DFT results

Q: What does r2SCAN meta-GGA give for interstitial F at the core of the basal 90° Shockley partial dislocation with C core atoms in carborundum (SiC) (space group P6$_{3}$mc) (4H polytype, Burgers vector 1/3⟨1-100⟩, line along ⟨11-20⟩, glide plane (0001), core structure: glide set, with the double-period reconstruction, one defect per 12.3 Å of line)?
A: The distance between fluorine and its closest atom in the bulk, charge -1 is 1.86 angstrom and the Löwdin partial charge of F in the bulk for the -1 charge state is -0.44 e.

Q: What does r2SCAN meta-GGA give for F on N's site at the perfect basal screw dislocation in GaN (space group P63mc) (Burgers vector 1/3⟨11-20⟩, line along ⟨11-20⟩, core structure: shuffle set, in the middle of a six-membered ring, one defect per 12.7 Å of line)?
A: The nearest-neighbor distance of F at the dislocation core, charge state +2 is 1.96 angstrom, the net atomic charge of F at the dislocation core from Löwdin population analysis, charge state +2 is -0.41 e, the distance from the dislocation core center to the most stable site, q = +2 is 1.8 angstrom and the excess Voronoi cell volume in the defect-free core at its preferred segregation site (charge state +2) is 2.6 %.

Task: estimate the DFT (PBEsol) result for interstitial fluorine at the prism-plane ⟨a⟩-type edge dislocation in zirconium (Zr) (space group P6$_{3}$/mmc) (Burgers vector 1/3⟨11-20⟩, line along [0001], glide plane (1-100), one defect per 10.2 Å of line).
Answer: F nearest-neighbour distance at the dislocation core 2.33 angstrom, Löwdin charge on F at the dislocation core -0.36 e, distance from the dislocation core center to the most stable site 4.0 angstrom and excess Voronoi volume of the lowest-energy site, evaluated in the undecorated dislocation core 3.5 %